Computed values

Calculations on an O atom (bonded to 3 Zn at 1.87 to 1.93 Å) in amorphous In-Ga-Zn-O (In:Ga:Zn = 5:1:6) (undefected host, quenched structure no. 3) with LAK on r²SCAN geometries (remark: such values missed their lab check; a learned potential made the glass) yield a nuclear quadrupole coupling constant C_Q of ¹⁷O of -2.38 MHz.

Calculations on hexagonal AlB2 in P6/mmm, hexagonal with RPBE yield a cell length a of 3.0244 Å and a cell parameter along the c axis of 3.3153 Å. When it is measured, a = 3.005 Å (hexagonal).